Calculated properties

Compound, Symmetry, System, Functional, Remark, Result
RbTiCdAs2, P4222, -, r2SCAN, -, V/N 27.8 Å^3/atom
Y2TiN2, Cmm2, -, r2SCAN, -, density 5.38 g/cm^3; E_hull (compound itself excluded from the hull) 34 meV per atom; atomization energy per atom 6.08 eV per atom; N(E_F) 0.26 per eV per atom
As3BaSr5, P1, -, r2SCAN, -, V/N 36.3 Å^3/atom
Fe5V3Zn2, P4mm, -, r2SCAN, -, maximum on-site magnetic moment 2.85 Bohr magnetons; saturation magnetic polarisation J_s 0.58 T; absolute spin polarisation at the Fermi level 17 %
MnTiTe2, R-3m, -, r2SCAN, -, net spin moment 0.00 μB/atom
As3BaLa3S, P4_2/mcm, -, r2SCAN, -, V/N 30.6 Å^3/atom
Cu3Se5W, Cm, -, r²SCAN+rVV10, -, net spin moment 0.00 μB/atom
CuLiTe, F-43m, -, r²SCAN+rVV10, -, net spin moment 0.00 μB/atom
O5SnTi2, P-1, -, r²SCAN+rVV10, -, density 4.62 g/cm^3; atomization energy per atom 6.30 eV per atom
C15 TiFe2, Fd-3m, -, r2SCAN, -, G-modulus 91 GPa; elastic modulus 225 GPa
BaCl6Ni2, P-1, -, r²SCAN+U, the magnetic order is undecided, maximum on-site magnetic moment 1.69 Bohr magnetons; saturation magnetic polarisation J_s 0.19 T; min(E_non-FM) − E_FM 0.0 meV per magnetic atom
InGaV2O6, C2/m, -, r²SCAN+U, -, maximum on-site magnetic moment 1.53 Bohr magnetons; saturation magnetic polarisation J_s 0.00 T; min(E_non-FM) − E_FM -27 meV per magnetic atom
AuF7SnSr, P1, -, r2SCAN, -, net spin moment 0.01 μB/atom
FePd2Be3, P4/mmm, "double counting: fixed, bands: r2scan, kelvin: 600", "r²SCAN+DMFT at 600 K with a fixed double counting, paramagnetic", -, calculated paramagnetic-phase band gap from dynamical mean-field theory 0.0 eV; maximum persistent local magnetic moment along one axis in the paramagnetic state (DMFT) 0.59 Bohr magnetons; largest single-axis instantaneous local moment from dynamical mean-field theory 1.64 Bohr magnetons
Ba4CrO12Ru2Sc, P4/mmm, -, r2SCAN, -, density 6.63 g/cm^3; E_hull (compound itself excluded from the hull) 27 meV per atom; atomization energy per atom 5.68 eV per atom
F2NbO4V, P1, -, r²SCAN+rVV10, -, calculated direct gap E_g^dir 2.29 eV